Computed values

fluorite-type ScH2 / the RPA on formation and cohesion (on PBE's orbitals) / formation energy by the RPA: -0.68 eV per atom / cohesive energy by the RPA: 3.46 eV per atom [experimental value: formation enthalpy -0.691 eV/atom]
H4 Mg1 Ti1 (R-3m, No. 166) / the RPA on formation and cohesion (on PBE's orbitals) / formation energy by the RPA: -0.31 eV per atom / cohesive energy by the RPA: 2.84 eV per atom
CuBe (Pm-3m) / the RPA on formation and cohesion (on PBEsol's orbitals) / formation energy by the RPA: -0.09 eV per atom / cohesive energy by the RPA: 3.29 eV per atom